1. bare RuAl (110) substrate, surface Al atom (bonded to 6 Ru and Al, and to O of the adsorbate; 0.1 Å above the adsorbate-free surface's top heavy atom; one of 2 alike) beside reacted O2 (split into 2 × O (on Al and Ru)), coverage 1.00 per nm²: PBEsol ΔSCF on r²SCAN+rVV10 geometries (remark: its lab check passed, but had no case like this; its calibration, in a metal, may not carry over; other products may be lower) core-level Al 2p3/2 binding energy (from the Fermi level, calibrated to one measured line) 72.16 eV
2. bare NiAl (110) substrate, Al atom (bonded to 3 C, and to 2 Ni and Al of the surface) of intact adsorbed AlMe3, coverage 1.08 per nm²: RPBE ΔSCF on r²SCAN+rVV10 geometries (remark: its lab check passed, but had no case like this; its calibration, in a metal, may not carry over) core-level Al 2p3/2 binding energy (from the Fermi level, calibrated to one measured line) 72.41 eV
3. Al2O3 (amorphous, 7.2 surface OH per nm²), surface Al atom (bonded to 5 O, and to N of the adsorbate; 1.8 Å below the adsorbate-free surface's top heavy atom) beside intact adsorbed SiH3(NEt2), coverage 0.90 per nm²: PBEsol ΔSCF on r²SCAN+rVV10 geometries (remark: its lab check passed, but had no case like this; one small patch, and a learned potential made the glass; the surface is metastable, as it has a lower form; its calibration, in a metal, may not carry over) core-level Al 2p3/2 binding energy (from the vacuum level of the adsorbate-free surface, calibrated to one measured line) 79.57 eV
4. amorphous InGaZnO4 with 6.9 OH per nm², Al atom (in C2H6Al; bonded to 2 C, and to 2 O of the surface) of reacted AlMe3 (split into C2H6Al (on O) and CH3 (on Ga)), coverage 0.86 per nm²: HSE06 ΔSCF on r²SCAN+rVV10 geometries (remark: its lab check passed, but had no case like this; one small patch, and a learned potential made the glass; the surface is metastable, as it has a lower form; its calibration, in a metal, may not carry over; other products may be lower) core-level Al 2p3/2 binding energy (from the vacuum level of the adsorbate-free surface, calibrated to one measured line) 77.82 eV
5. adsorbate-free Ru (0001) facet, Al atom (in AlCl2; bonded to 2 Cl, and to 3 Ru of the surface) of reacted AlCl3 (split into AlCl2 (on Ru) and Cl (on Ru)), coverage 0.99 per nm²: r²SCAN ΔSCF on r²SCAN+rVV10 geometries (remark: its lab check passed, but had no case like this; its calibration, in a metal, may not carry over; other products may be lower) core-level Al 2p3/2 binding energy (from the Fermi level, calibrated to one measured line) 72.99 eV
6. bare AlN (10-10) substrate, surface Al atom (bonded to 3 N, and to O of the adsorbate; level with the adsorbate-free surface's top heavy atom; one of 2 alike) beside reacted HCOOH (split into CHO2 (on Al) and H (on N)), coverage 1.08 per nm²: HSE06 ΔSCF on r²SCAN+rVV10 geometries (remark: its lab check passed, but had no case like this; its calibration, in a metal, may not carry over; other products may be lower) core-level Al 2p3/2 binding energy (from the vacuum level of the adsorbate-free surface, calibrated to one measured line) 77.85 eV
7. α-cristobalite SiO2(101) surface with 4.9 single silanol groups per nm², Al atom (bonded to 3 O, and to O of the surface) of intact adsorbed Al(OMe)3, coverage 0.61 per nm²: r²SCAN ΔSCF on r²SCAN+rVV10 geometries (remark: its lab check passed, but had no case like this; its calibration, in a metal, may not carry over) core-level Al 2p3/2 binding energy (from the vacuum level of the adsorbate-free surface, calibrated to one measured line) 79.67 eV
8. adsorbate-free Co (0001) facet, Al atom (in CH3Al; bonded to C, and to 3 Co of the surface) of reacted AlMe2Cl (split into CH3Al (on Co), CH3 (on Co) and Cl (on Co)), coverage 1.19 per nm²: RPBE ΔSCF on r²SCAN+rVV10 geometries (remark: its lab check passed, but had no case like this; its calibration, in a metal, may not carry over; other products may be lower) core-level Al 2p3/2 binding energy (from the Fermi level, calibrated to one measured line) 72.50 eV
9. β-Si3N4(0001) with 6.0 NH2 and 6.0 NH per nm², Al atom (bonded to H and 2 C, and to N of the surface) of intact adsorbed AlHMe2, coverage 0.67 per nm²: PBEsol ΔSCF on r²SCAN+rVV10 geometries (remark: its lab check passed, but had no case like this; its calibration, in a metal, may not carry over) core-level Al 2p3/2 binding energy (from the vacuum level of the adsorbate-free surface, calibrated to one measured line) 76.24 eV
10. gaseous tris(acetylacetonato)aluminium (Al(acac)3), Al atom (bonded to 6 O), isolated molecule: HSE06 ΔSCF on r²SCAN+rVV10 geometries (remark: its lab check passed, but lacked some of these elements; its calibration, in a metal, may not carry over) core-level Al 2p3/2 binding energy (from the vacuum level, calibrated to one measured line) 79.10 eV
11. gaseous tris(diethylamido)aluminium (Al(NEt2)3), Al atom (bonded to 3 N), isolated molecule: HSE06 ΔSCF on r²SCAN+rVV10 geometries (remark: its lab check passed, but lacked some of these elements; its calibration, in a metal, may not carry over) core-level Al 2p3/2 binding energy (from the vacuum level, calibrated to one measured line) 78.51 eV
12. Ir(111) surface with a 1/4 ML (2×2) oxygen overlayer in fcc hollow sites, Al atom (in CH3AlCl; bonded to Cl and C, and to O and 2 Ir of the surface) of reacted AlMe2Cl (split into CH3AlCl (on Ir and O) and CH3 (on O)), coverage 0.98 per nm²: r²SCAN ΔSCF on r²SCAN+rVV10 geometries (remark: its lab check passed, but had no case like this; its calibration, in a metal, may not carry over; other products may be lower) core-level Al 2p3/2 binding energy (from the Fermi level, calibrated to one measured line) 73.45 eV
13. fluorine-passivated Si(100)-2×1 surface with a single F on every dimer atom, Al atom (in CH3AlCl; bonded to C and Cl, and to 2 F of the surface) of reacted AlMe2Cl (split into CH3AlClF (with F from the slab, on F) and CH3 (on Si)), coverage 0.85 per nm²: HSE06 ΔSCF on r²SCAN+rVV10 geometries (remark: its lab check passed, but had no case like this; its calibration, in a metal, may not carry over; other products may be lower) core-level Al 2p3/2 binding energy (from the vacuum level of the adsorbate-free surface, calibrated to one measured line) 80.86 eV
14. gaseous aluminium trifluoride (AlF3), Al atom (bonded to 3 F), isolated molecule: RPBE ΔSCF on r²SCAN+rVV10 geometries (remark: its lab check passed, but lacked some of these elements; its calibration, in a metal, may not carry over) core-level Al 2p3/2 binding energy (from the vacuum level, calibrated to one measured line) 83.35 eV
15. gaseous triethylaluminium (AlEt3), Al atom (bonded to 3 C), isolated molecule: PBEsol ΔSCF on r²SCAN+rVV10 geometries (remark: its lab check passed, but lacked some of these elements; its calibration, in a metal, may not carry over) core-level Al 2p3/2 binding energy (from the vacuum level, calibrated to one measured line) 78.88 eV
16. adsorbate-free Al (111) facet, surface Al atom (bonded to 6 Al, and to C of the adsorbate; 0.6 Å above the adsorbate-free surface's top heavy atom) beside reacted ZnEt2 (split into C2H5Zn (on Al) and C2H5 (on Al)), coverage 0.91 per nm²: r²SCAN ΔSCF on r²SCAN+rVV10 geometries (remark: its lab check passed, but had no case like this; other products may be lower) core-level Al 2p3/2 binding energy (from the Fermi level, calibrated to one measured line) 72.51 eV, core-level Al 2p3/2 binding-energy shift (relative to the substrate's own line) -0.14 eV, initial-state part of the Al 2p3/2 shift (relative to the substrate's own line) -0.21 eV, final-state (screening) part of the Al 2p3/2 shift (relative to the substrate's own line) 0.07 eV
17. gaseous isopropoxodimethylaluminium dimer ([AlMe2(OiPr)]2), Al atom (bonded to 2 O and 2 C; one of 2 alike), isolated molecule: HSE06 ΔSCF on r²SCAN+rVV10 geometries (remark: its lab check passed, but lacked some of these elements; its calibration, in a metal, may not carry over) core-level Al 2p3/2 binding energy (from the vacuum level, calibrated to one measured line) 78.78 eV
18. bare Mo(110), Al atom (bonded to 2 C and Cl, and to 3 Mo of the surface) of intact adsorbed AlMe2Cl, coverage 0.89 per nm²: r²SCAN ΔSCF on r²SCAN+rVV10 geometries (remark: its lab check passed, but had no case like this; its calibration, in a metal, may not carry over; at best metastable, as a reacted form is lower) core-level Al 2p3/2 binding energy (from the Fermi level, calibrated to one measured line) 72.80 eV